With vdW-DF3-opt1, we obtain for Ni2AlP(010) surface (P2_1/c) (8.2 Å thick) a work function of 4.84 eV.
Calculations on the (001) surface of ScCo4Sn2Ge4 (I-42m) (12.4 Å film) with HSE06 yield a work function of 4.75 eV.
Calculations on V_Ga⁰ (site 4 of 5) in a sheet of InGa5TeSe5 (36-atom simulation cell) with r²SCAN (remark: doubtful) yield a work function of 5.52 eV.
Calculations on CrCu8(001) surface (I4/mmm) (5.4 Å thick) with PBEsol yield a work function of 4.64 eV.
Calculations on Ge11C(100) surface (C2) (12.2 Å thick) with HSE06 (remark: doubtful) yield a work function of 4.39 eV.
With rev-vdW-DF2, we obtain for ScPtAg(100) surface (P4/nmm) (8.7 Å thick) a work function of 4.03 eV.
Calculations on BaRh2Sn(10-10) surface (P6_3/mmc) (11.8 Å thick) with BLYP yield a work function of 2.27 eV.
With PBEsol, we obtain for the (100) surface of LuFe2Si2 (I4/mmm) (3.9 Å film) a work function of 4.42 eV.
With PBEsol, we obtain for the (10-10) surface of Hf4In2BN (P-3m1) (5.8 Å film) a work function of 4.16 eV.
With HSE06, we obtain for tetratantalum hafnium pentacarbide(001) surface (I4/m) (8.9 Å thick) a work function of 3.40 eV.
Calculations on LaZrCu(001) surface (Cmcm) (9.9 Å thick) with r²SCAN yield a work function of 3.37 eV.
Calculations on the (101) surface of Y4ZnAl (P4/mmm) (10.1 Å film) with mBEEF yield a work function of 2.98 eV.
Calculations on BaIrO5(001) surface (P-1) (13.2 Å thick) with r2SCAN+D3(BJ) yield a work function of 4.85 eV.
Calculations on L12 ScRh3(311) surface (4.7 Å thick) with r²SCAN yield a work function of 4.47 eV.
With PBEsol, we obtain for RuPt4Pd(110) surface (P4/mmm) (3.9 Å thick) a work function of 5.66 eV.
Calculations on the (100) surface of W2Mo8Cr (C2/m) (22.9 Å film) with r2SCAN+rVV10 yield a work function of 4.36 eV.
Calculations on Sn2Te5(010) surface (C2/m) (10.7 Å thick) with PBEsol (remark: doubtful) yield a work function of 4.30 eV.
Calculations on SrCa2Zn2(100) surface (Cmmm) (4.4 Å thick) with PBEsol+D3(BJ) yield a work function of 2.78 eV.
With PBEsol, we obtain for a film with its surfaces parallel to the (110) planes of TiNbMnRu (thickness t ≈ 9 Å) a work function of 4.59 eV.
Calculations on InCu3Au4Sn4(100) surface (C2/m) (19.9 Å thick) with HSE06 yield a work function of 4.53 eV.
Calculations on the (11-20) surface of Ni2SnSb (P-6m2) (7.8 Å film) with r2SCAN+rVV10 yield a work function of 4.79 eV.
Calculations on CaPtSi(010) surface (Pnma) (6.5 Å thick) with PBEsol yield a work function of 3.45 eV.
Calculations on an ultrathin sheet of MnNb2S6 (C2/m) (1 layer thick) with r2SCAN+rVV10 (remark: not the ground state) yield a work function of 5.94 eV.
With LDA, we obtain for a film with its surfaces parallel to the (100) planes of Sc5SiSe4 (slab thickness ca. 9 Å, Miller indices {310} in the underlying cubic lattice, Te substitution at the outermost Se positions) a work function of 3.74 eV.